We ran PBEsol on Al4CdY in Immm and found that its formation energy is -0.21 eV atom⁻¹.